First-principles data

Task: estimate the optB88-vdW result for MoV3B4 (Pm, monoclinic) (remark: doubtful: it includes the strain energy of another functional's geometry).
Answer: mixing energy relative to VB and MoB in the Pnma structure -14.46 meV/atom